Calculated properties

crystal  symmetry  case  functional  remark  result
barium uranate  Pbcm  -  r2SCANh  -  volume 16.1 Å^3/atom
YZr₂N₃  I4/mmm  -  DFT-r2SCAN  -  formation energy from the elements -1.92 eV per atom
CuMg2InSe4  Cm  -  r2SCAN+rVV10  -  formation energy from the elements -0.96 eV per atom
MgIn₂(P₂S₆)₂  P2  -  r2SCAN+rVV10  -  volume 22.1 Å^3/atom
monoclinic cobalt diantimonide  P2₁/c  (110)-oriented surface, nonmagnetic calculation  DFT-r2SCAN  -  surface energy 1.06 J/m²
CuNiVO4  Cmcm  -  DFT-HSE06  -  theoretical energy band gap 2.73 eV
NaSc₂Zr₂C₃Cl₂  R3̄m  -  r2SCAN+rVV10  -  net spin moment 0.00 Bohr magnetons per atom
Al₃BC₃  P6₃/mmc  (101̄0)-oriented surface, against: water  band alignment (HSE06, as a correction to r2SCAN+rVV10)  the crystal distorts in a learned potential  HER driving force of conduction-band electrons at pH 7 from HSE06 1.58 eV; VBM offset below the O₂/H₂O redox level at pH 7 (HSE06) -0.16 eV; lower of the HER and OER driving forces at pH 7 for the most stable facet (HSE06) -0.16 eV
LaLu3Cr6O24  P-1  -  DFT-HSE06  -  theoretical energy band gap 3.92 eV
CaCuGa6  P4/mmm  -  r2SCAN+rVV10  -  A({001})/A_total from the Wulff construction 5 %
Cu₄SiTe₄  Pnma  -  DFT-r2SCAN  -  net spin moment 0.00 Bohr magnetons per atom
Cu₂₈Zn₁₂Ga₁₁  R3m  -  DFT-r2SCAN  -  theoretical energy band gap 0.00 eV
Sc₅C₂O₃  C2/m  -  DFT-r2SCAN  -  ρ 4.22 g/cm^3; energy above the lowest-energy combination of other phases -14 meV/atom; cohesive energy 6.80 eV per atom; DOS(EF) 0.17 per eV per atom
Al₂Ge₅O₁₃  P1̄  -  DFT-HSE06  -  theoretical minimum direct band gap 4.55 eV
ZnGa6SnAs8  F-43m  -  DFT-HSE06  -  theoretical energy band gap 0.72 eV
LiAl₇As₆S₂  Pmc2₁  -  evGW0  -  theoretical energy band gap 3.04 eV